{"formula": "B-doped wurtzite Al0.67Sc0.33N with B on 16.7% of cation sites", "case": "(0001) film at +1% biaxial strain, one quasi-random Al24Sc16B8N48 cell", "xc": "DFT-PBEsol", "remark": "the same calculation in r2SCAN+rVV10 missed its lab check", "high-frequency relative permittivity ε∞ perpendicular to c": 5.81, "ε∞ (E ∥ c)": 5.99}
{"formula": "wurtzite AlN with Mg on 16.7% of the cation sites and Si on 16.7% of the cation sites", "case": "stress-free, one quasi-random Al32Mg8Si8N48 cell", "xc": "r2SCAN+rVV10", "remark": "this method missed its lab check", "high-frequency relative permittivity ε∞ perpendicular to c": 4.24, "ε∞ (E ∥ c)": 4.42}
{"formula": "Sc-doped wurtzite AlN with Sc on 41.7% of cation sites", "case": "(0001) film at -2% biaxial strain, one quasi-random Al28Sc20N48 cell", "xc": "DFT (r2SCAN)", "remark": "the same calculation in r2SCAN+rVV10 missed its lab check", "high-frequency relative permittivity ε∞ perpendicular to c": 5.10, "ε∞ (E ∥ c)": 5.31}
{"formula": "wurtzite Al0.67Sc0.33N with In on 8.33% of the cation sites", "case": "stress-free, one quasi-random Al28Sc16In4N48 cell", "xc": "r2SCAN+rVV10", "remark": "this method missed its lab check", "high-frequency relative permittivity ε∞ perpendicular to c": 5.14, "ε∞ (E ∥ c)": 5.40}
{"formula": "calcium- and niobium-codoped wurtzite GaN, with 33.3% and 16.7% of cation sites occupied, respectively", "case": "stress-free, one quasi-random Ga24Ca16Nb8N48 cell", "xc": "DFT (r2SCAN)", "remark": "the same calculation in r2SCAN+rVV10 missed its lab check", "high-frequency relative permittivity ε∞ perpendicular to c": 6.02, "ε∞ (E ∥ c)": 6.03}
{"formula": "wurtzite AlN with Lu on 8.33% of the cation sites", "case": "(0001) film at -3% biaxial strain, one quasi-random Al44Lu4N48 cell", "xc": "DFT (r2SCAN)", "remark": "the same calculation in r2SCAN+rVV10 missed its lab check", "high-frequency relative permittivity ε∞ perpendicular to c": 4.36, "ε∞ (E ∥ c)": 4.60}
{"formula": "wurtzite AlN with Zn on 16.7% of the cation sites and Ti on 16.7% of the cation sites", "case": "(0001) film at -2% biaxial strain, one quasi-random Al32Zn8Ti8N48 cell", "xc": "r2SCAN+rVV10", "remark": "this method missed its lab check", "high-frequency relative permittivity ε∞ perpendicular to c": 5.28, "ε∞ (E ∥ c)": 5.58}
{"formula": "Be-doped wurtzite ZnO with Be on 25% of cation sites", "case": "(0001) film at -2% biaxial strain, one quasi-random Zn36Be12O48 cell", "xc": "DFT-PBEsol", "remark": "the same calculation in r2SCAN+rVV10 missed its lab check", "high-frequency relative permittivity ε∞ perpendicular to c": 4.28, "ε∞ (E ∥ c)": 4.45}
{"formula": "wurtzite GaN with Li on 12.5% of the cation sites and Hf on 25% of the cation sites", "case": "stress-free, one quasi-random Ga30Hf12Li6N48 cell", "xc": "DFT (LDA)", "remark": "the same calculation in r2SCAN+rVV10 missed its lab check", "high-frequency relative permittivity ε∞ perpendicular to c": 6.21, "ε∞ (E ∥ c)": 6.58}
{"formula": "zinc- and hafnium-codoped wurtzite Al0.75Sc0.25N, with 4.17% and 4.17% of cation sites occupied, respectively", "case": "stress-free, one quasi-random Al32Sc12Hf2Zn2N48 cell", "xc": "hybrid DFT (HSE06)", "remark": "the same calculation in r2SCAN+rVV10 missed its lab check", "high-frequency relative permittivity ε∞ perpendicular to c": 4.76, "ε∞ (E ∥ c)": 4.98}
{"formula": "Mg-doped wurtzite ZnO with Mg on 66.7% of cation sites", "case": "(0001) film at +2% biaxial strain, one quasi-random Mg32Zn16O48 cell", "xc": "DFT (r2SCAN)", "remark": "the same calculation in r2SCAN+rVV10 missed its lab check", "high-frequency relative permittivity ε∞ perpendicular to c": 3.18, "ε∞ (E ∥ c)": 3.26}
{"formula": "wurtzite GaN with substitutional Zn on 6.25% of cations, charge-compensated by N vacancies on 2.08% of the N sublattice", "case": "stress-free, one quasi-random Ga45Zn3N47 cell", "xc": "DFT-PBEsol", "remark": "the same calculation in r2SCAN+rVV10 missed its lab check", "high-frequency relative permittivity ε∞ perpendicular to c": 6.22, "ε∞ (E ∥ c)": 6.42}
{"formula": "In-doped wurtzite Al0.75Sc0.25N with In on 2.08% of cation sites", "case": "stress-free, one quasi-random Al35Sc12InN48 cell", "xc": "DFT (r2SCAN)", "remark": "the same calculation in r2SCAN+rVV10 missed its lab check", "high-frequency relative permittivity ε∞ perpendicular to c": 4.82, "ε∞ (E ∥ c)": 5.03}
{"formula": "wurtzite AlN doped with Hf (6.25% of cation sites), charge-compensated by cation vacancies (2.08% of cation sites)", "case": "(0001) film at -1% biaxial strain, one quasi-random Al44Hf3N48 cell", "xc": "r2SCAN+rVV10", "remark": "this method missed its lab check", "high-frequency relative permittivity ε∞ perpendicular to c": 4.38, "ε∞ (E ∥ c)": 4.59}
{"formula": "wurtzite AlN with Ga on 8.33% of the cation sites and Gd on 8.33% of the cation sites", "case": "stress-free, one quasi-random Al40Ga4Gd4N48 cell", "xc": "DFT (r2SCAN)", "remark": "the same calculation in r2SCAN+rVV10 missed its lab check", "high-frequency relative permittivity ε∞ perpendicular to c": 4.63, "ε∞ (E ∥ c)": 4.75}
{"formula": "beryllium- and tin-codoped wurtzite AlN, with 4.17% and 4.17% of cation sites occupied, respectively", "case": "stress-free, one quasi-random Al44Be2Sn2N48 cell", "xc": "r2SCAN+rVV10", "remark": "this method missed its lab check", "high-frequency relative permittivity ε∞ perpendicular to c": 4.32, "ε∞ (E ∥ c)": 4.52}
{"formula": "wurtzite GaN with Yb on 8.33% of the cation sites", "case": "stress-free, one quasi-random Ga44Yb4N48 cell", "xc": "DFT-PBEsol", "remark": "the same calculation in r2SCAN+rVV10 missed its lab check", "high-frequency relative permittivity ε∞ perpendicular to c": 6.01, "ε∞ (E ∥ c)": 6.20}
{"formula": "hexagonal wurtzite Ga0.75Sc0.25N with compensating cation and N vacancies at sublattice site fractions of 4.17% and 4.17% respectively", "case": "stress-free, one quasi-random Ga34Sc12N46 cell", "xc": "DFT (r2SCAN)", "remark": "the same calculation in r2SCAN+rVV10 missed its lab check", "high-frequency relative permittivity ε∞ perpendicular to c": 5.79, "ε∞ (E ∥ c)": 5.84}
{"formula": "wurtzite AlN with Sr on 4.17% of the cation sites and Sn on 4.17% of the cation sites", "case": "stress-free, one quasi-random Al44Sr2Sn2N48 cell", "xc": "r2SCAN+rVV10", "remark": "this method missed its lab check", "high-frequency relative permittivity ε∞ perpendicular to c": 4.42, "ε∞ (E ∥ c)": 4.59}
{"formula": "magnesium- and molybdenum-codoped wurtzite GaN, with 25% and 8.33% of cation sites occupied, respectively", "case": "stress-free, one quasi-random Ga32Mg12Mo4N48 cell", "xc": "hybrid DFT (HSE06)", "remark": "the same calculation in r2SCAN+rVV10 missed its lab check", "high-frequency relative permittivity ε∞ perpendicular to c": 5.42, "ε∞ (E ∥ c)": 5.59}
{"formula": "wurtzite AlN with Ca on 4.17% of the cation sites and Sn on 4.17% of the cation sites", "case": "stress-free, one quasi-random Al44Ca2Sn2N48 cell", "xc": "r2SCAN+rVV10", "remark": "this method missed its lab check", "high-frequency relative permittivity ε∞ perpendicular to c": 4.37, "ε∞ (E ∥ c)": 4.56}
{"formula": "sodium- and gallium-codoped wurtzite ZnO, with 4.17% and 4.17% of cation sites occupied, respectively", "case": "stress-free, one quasi-random Zn44Na2Ga2O48 cell", "xc": "DFT (LDA)", "remark": "the same calculation in r2SCAN+rVV10 missed its lab check", "high-frequency relative permittivity ε∞ perpendicular to c": 4.90, "ε∞ (E ∥ c)": 4.95}
{"formula": "Gd-doped wurtzite Al0.75Sc0.25N with Gd on 8.33% of cation sites", "case": "stress-free, one quasi-random Al32Sc12Gd4N48 cell", "xc": "DFT-PBEsol", "remark": "the same calculation in r2SCAN+rVV10 missed its lab check", "high-frequency relative permittivity ε∞ perpendicular to c": 5.56, "ε∞ (E ∥ c)": 5.80}
{"formula": "wurtzite Al0.67Sc0.33N with Ga on 8.33% of the cation sites", "case": "(0001) film at +1% biaxial strain, one quasi-random Al28Sc16Ga4N48 cell", "xc": "r2SCAN+rVV10", "remark": "this method missed its lab check", "high-frequency relative permittivity ε∞ perpendicular to c": 5.09, "ε∞ (E ∥ c)": 5.35}